First-principles data

With PBEsol, we obtain for Si: the Si(001) surface with 1 B, 1 P and 1 H added, and 1 Si removed, structure 7283dc an energy from the start of -0.67 eV.